| Crystal | Symmetry | Functional | Result |
|---|---|---|---|
| O₁₄P₄Rh₂Sr | P-1, triclinic | r2SCAN | stiffness coefficient c45 -22.6 GPa; stiffness coefficient c46 -6.4 GPa; stiffness coefficient c56 7.2 GPa |
| As₃PRu₂ | Pm, monoclinic | r2SCAN | stiffness coefficient c46 -1.0 GPa |
| K₃Os(SO₂)(CN)₄·H₂O | P-1, triclinic | r2SCAN+rVV10 | stiffness coefficient c11 49.7 GPa; stiffness coefficient c12 22.4 GPa; stiffness coefficient c13 26.3 GPa; stiffness coefficient c22 47.9 GPa; stiffness coefficient c23 21.2 GPa; stiffness coefficient c33 47.7 GPa |
| B₂IrN₂RhY₂ | P-4m2, tetragonal | r2SCAN | stiffness coefficient c11 300 GPa; stiffness coefficient c12 144 GPa; stiffness coefficient c13 163 GPa; stiffness coefficient c33 384 GPa; stiffness coefficient c44 103 GPa; stiffness coefficient c66 142 GPa |
| intermetallic SrMgAg₂ | P6₃/mmc, hexagonal | r2SCAN | stiffness coefficient c11 75.2 GPa; stiffness coefficient c12 36.1 GPa; stiffness coefficient c13 20.2 GPa; stiffness coefficient c33 39.3 GPa; stiffness coefficient c44 15.9 GPa |
| B₄Fe₂IrRh₂Y₂ | Fmmm, orthorhombic | r2SCAN | stiffness coefficient c44 103 GPa; stiffness coefficient c55 104 GPa; stiffness coefficient c66 101 GPa |
| C22H24O16Pr2 | P-1 | r2SCAN+rVV10 | stiffness coefficient c44 11.6 GPa; stiffness coefficient c55 1.8 GPa; stiffness coefficient c66 6.8 GPa; stiffness coefficient c14 -3.9 GPa; stiffness coefficient c15 -2.6 GPa; stiffness coefficient c16 -0.2 GPa |
| hafnium gallium silicide Hf₂GaSi | P2₁/m, monoclinic | r2SCAN | stiffness coefficient c44 147 GPa; stiffness coefficient c55 84.6 GPa; stiffness coefficient c66 77.9 GPa; stiffness coefficient c15 -26.2 GPa; stiffness coefficient c25 16.7 GPa; stiffness coefficient c35 -11.3 GPa |
| gamma-lithium orthothiophosphate | - | r2SCAN | stiffness coefficient c44 13.5 GPa; stiffness coefficient c55 16.7 GPa; stiffness coefficient c66 14.9 GPa |
| calcium palladium silicide CaPdSi | Imm2, orthorhombic | r2SCAN | stiffness coefficient c44 45.3 GPa; stiffness coefficient c55 49.5 GPa; stiffness coefficient c66 36.6 GPa |
| sodium manganese sulfide Na₆MnS₄ | P6₃mc, hexagonal | r2SCAN | stiffness coefficient c11 55.6 GPa; stiffness coefficient c12 29.6 GPa; stiffness coefficient c13 19.4 GPa; stiffness coefficient c33 52.1 GPa; stiffness coefficient c44 14.6 GPa |
| calcium yttrium cobalt oxide Ca₉Y₃Co₄O₂₄ | P1, triclinic | r2SCAN+U | stiffness coefficient c44 63.9 GPa; stiffness coefficient c55 63.1 GPa; stiffness coefficient c66 65.1 GPa; stiffness coefficient c14 -22.4 GPa; stiffness coefficient c15 -6.4 GPa; stiffness coefficient c16 -0.9 GPa |
| Cu₁₃Ge₃MoS₁₆ | P-43n, cubic | r2SCAN | stiffness coefficient c11 115 GPa; stiffness coefficient c12 68.7 GPa; stiffness coefficient c44 47.5 GPa |
| intermetallic Sr₃Zn₂Al₇ | R-3m, rhombohedral | r2SCAN | stiffness coefficient c11 112 GPa; stiffness coefficient c12 24.8 GPa; stiffness coefficient c13 34.8 GPa; stiffness coefficient c33 114 GPa; stiffness coefficient c44 50.4 GPa; stiffness coefficient c14 -3.0 GPa |
| sodium indium sulfide Na₃InS₃ | C2/c, monoclinic | r2SCAN+rVV10 | stiffness coefficient c11 43.9 GPa; stiffness coefficient c12 21.5 GPa; stiffness coefficient c13 19.4 GPa; stiffness coefficient c22 56.7 GPa; stiffness coefficient c23 27.3 GPa; stiffness coefficient c33 37.6 GPa |
| intermetallic Ti₂NbZn₆ | P6/mmm, hexagonal | r2SCAN | stiffness coefficient c11 250 GPa; stiffness coefficient c12 71.2 GPa; stiffness coefficient c13 71.4 GPa; stiffness coefficient c33 205 GPa; stiffness coefficient c44 87.2 GPa |
| rubidium silver vanadium selenide Rb₂AgVSe₄ | Fddd, orthorhombic | r2SCAN+rVV10 | stiffness coefficient c44 3.9 GPa; stiffness coefficient c55 5.4 GPa; stiffness coefficient c66 13.1 GPa |
| Ca3Al4Si2 | P-62m | r2SCAN | stiffness coefficient c11 109 GPa; stiffness coefficient c12 29.9 GPa; stiffness coefficient c13 47.2 GPa; stiffness coefficient c33 97.4 GPa; stiffness coefficient c44 52.7 GPa |
| BaGeS₄Sr | P2₁/m, monoclinic | r2SCAN+rVV10 | stiffness coefficient c46 -3.7 GPa |
| aluminum tungsten oxide Al₂WO₆ | P-31m, trigonal | r2SCAN | stiffness coefficient c11 488 GPa; stiffness coefficient c12 148 GPa; stiffness coefficient c13 174 GPa; stiffness coefficient c33 462 GPa; stiffness coefficient c44 233 GPa; stiffness coefficient c15 -28.2 GPa |
| intermetallic ScZrGa | Fmmm, orthorhombic | r2SCAN | stiffness coefficient c44 13.9 GPa; stiffness coefficient c55 75.4 GPa; stiffness coefficient c66 52.2 GPa |
| barium strontium aluminum germanide BaSrAl₂Ge₂ | P-3m1, trigonal | r2SCAN | stiffness coefficient c11 121 GPa; stiffness coefficient c12 32.8 GPa; stiffness coefficient c13 20.8 GPa; stiffness coefficient c33 70.5 GPa; stiffness coefficient c44 35.5 GPa; stiffness coefficient c14 -3.0 GPa |
| Ca2SnN | Cmcm | r2SCAN | stiffness coefficient c11 113 GPa; stiffness coefficient c12 25.6 GPa; stiffness coefficient c13 39.3 GPa; stiffness coefficient c22 84.6 GPa; stiffness coefficient c23 33.6 GPa; stiffness coefficient c33 105 GPa |
| La6GeP2Se3 | C2/m | r2SCAN+rVV10 | stiffness coefficient c11 162 GPa; stiffness coefficient c12 25.3 GPa; stiffness coefficient c13 30.3 GPa; stiffness coefficient c22 128 GPa; stiffness coefficient c23 67.4 GPa; stiffness coefficient c33 120 GPa |